DFT results

Compound  System  Method  Remark  Free surface segregation energy, bulk MoSi₂ interstitial site → MoSi₂ fracture surface (negative when surface-bound) [eV]
interstitial F at the coincidence interface of tetragonal MoSi2(110) with TiN(001)  one solute atom per 1.06 nm², matched at 6:12 surface cells, rotated by 1.7°, TiN strained by 2.7% and -3.8%  DFT-r2SCAN  not checked against measurements; an idealized interface, with no sites tried inside the TiN  -6.24